Computed values

With hybrid DFT (HSE06), we obtain for Zn3HgSe2Te2 (space group #8) (remark: doubtful: it includes the strain energy of another functional's geometry) an energy of mixing from Hg2SeTe and Zn2SeTe in the I-42m structure of 8.209 meV/atom.